r²SCAN+rVV10 predicts that tetragonal Ga₂Ti₂O₇ in I4/m (partner: Cu(001), face: (1 1 0)) has a r2SCAN+rVV10 work of adhesion Wad with Cu(001) of 0.91 J/m2 and a wetting ratio Wad/2γ with Cu(001) (r²SCAN+rVV10) of 0.22. HSE06 + SOC predicts that InₓGa₁₋ₓN (x = 0.375)/GaN on In₀.₁₂₅Ga₀.₈₇₅N(101̄0) (remark: this method failed a lab check: barrier for holes) has a valence band offset ΔEv (positive if lower in GaN) of 0.239 eV.